r²SCAN+U, quasi-harmonic to first order gives monoclinic HfVO₄ in P2/c a mean linear thermal expansion at 300 K by r2SCAN+U of 6.5 10⁻⁶/K, a mean linear thermal expansion from 300 to 1000 K by r2SCAN+U of 7.8 10⁻⁶/K, a mean Grüneisen parameter at 300 K by r2SCAN+U of 1.55 and a thermal pressure coefficient at 300 K by r2SCAN+U of 4.58 MPa/K.
r²SCAN+U, quasi-harmonic to first order predicts that Na4NiO4 in P-1 has a mean linear thermal expansion at 300 K by r2SCAN+U of 20.5 10⁻⁶/K, a mean Grüneisen parameter at 300 K by r2SCAN+U of 1.26 and a thermal pressure coefficient at 300 K by r2SCAN+U of 3.36 MPa/K.
r²SCAN+U, quasi-harmonic to first order predicts that monoclinic Ni₂Mn₃O₈ in C2/m has a mean linear thermal expansion at 300 K by r2SCAN+U of 6.4 10⁻⁶/K, a mean linear thermal expansion from 300 to 1000 K by r2SCAN+U of 8.17 10⁻⁶/K, a mean Grüneisen parameter at 300 K by r2SCAN+U of 0.94 and a thermal pressure coefficient at 300 K by r2SCAN+U of 2.76 MPa/K.
r²SCAN+U, quasi-harmonic to first order predicts that monoclinic NiC₂O₄ in P2₁/c has a mean linear thermal expansion at 300 K by r2SCAN+U of 17.8 10⁻⁶/K, a mean Grüneisen parameter at 300 K by r2SCAN+U of 1.14 and a thermal pressure coefficient at 300 K by r2SCAN+U of 2.80 MPa/K.